RPBE run on Ba2SnRuO6 (space group Fm-3m) finished: N(E) within ~0.2 eV of EF = 0.467 states/eV per atom, DOS spin polarization near EF = -77.61 %, largest atomic spin magnetic moment = 1.701 Bohr magnetons
PBE run on TaVS5 (space group Pm), under 9 GPa pressure finished: N(E) within ~0.2 eV of EF = 0.462 states/eV per atom
PBE run on Os4HgPb (space group P-6m2) finished: N(E) within ~0.2 eV of EF = 1.169 states/eV per atom, DOS spin polarization near EF = 1.44 %, largest atomic spin magnetic moment = 0.550 Bohr magnetons
r2SCAN run on Sn4AlInN2 (space group P-6m2) finished: N(E) within ~0.2 eV of EF = 0.314 states/eV per atom
r2SCAN run on Ti2IrPdSi4 (space group Pm) finished: N(E) within ~0.2 eV of EF = 0.486 states/eV per atom
PW91 run on SnGePb6 (space group P-42m), at 6 GPa finished: N(E) within ~0.2 eV of EF = 0.175 states/eV per atom
PBEsol run on cubic perovskite BaRuO3 (space group Pm-3m) finished: N(E) within ~0.2 eV of EF = 0.612 states/eV per atom, DOS spin polarization near EF = 4.08 %, largest atomic spin magnetic moment = 0.968 Bohr magnetons
PBEsol run on ZrSeTe (space group P63mc) (remark: doubtful) finished: N(E) within ~0.2 eV of EF = 0.249 states/eV per atom
rSCAN run on rock-salt TiN (space group Fm-3m) finished: N(E) within ~0.2 eV of EF = 0.406 states/eV per atom, ⟨vF⟩ = 7.336 10⁵ m/s, modulus of rigidity (Hill average) = 200.5 GPa, Hill-averaged Young's modulus = 495.3 GPa, C11 = 643.4 GPa, C12 = 145.9 GPa; vs experiment: shear modulus 176.2 GPa, Young's modulus 350 GPa, C11 625 GPa (cubic), C12 165 GPa (cubic)
r2SCAN run on NbN (space group P63/mmc), on the lattice of HfN finished: N(E) within ~0.2 eV of EF = 0.265 states/eV per atom
PBE run on Mn4AuZn3 (space group P4/mmm), +0.5% [100] uniaxial strain finished: N(E) within ~0.2 eV of EF = 0.613 states/eV per atom, DOS spin polarization near EF = -33.79 %, largest atomic spin magnetic moment = 3.631 Bohr magnetons, E(ε) − E(0) = 0.030 meV/atom, longitudinal stress in uniaxial tension (+) or compression (−) = 0.092 GPa
r2SCAN run on rocksalt LaP (space group Fm-3m), under biaxial strain of +1.5% in the (001) plane (remark: doubtful) finished: N(E) within ~0.2 eV of EF = 0.057 states/eV per atom